When ScGaN₂ (P4/mmm) (on the lattice of ScAlN2) is calculated with PW91, the shear modulus (VRH average) is 164.8 GPa, the polycrystalline Young's modulus (Hill) is 408.1 GPa, the elastic modulus C11 is 497.8 GPa, the elastic modulus C12 is 126.3 GPa, the elastic modulus C13 is 158.8 GPa and the elastic modulus C33 is 458.4 GPa. When NiCuAl₅ (R3m) is calculated with EAM (force field) (remark: without LO-TO splitting), the ω_max(Γ) is 292 1/cm.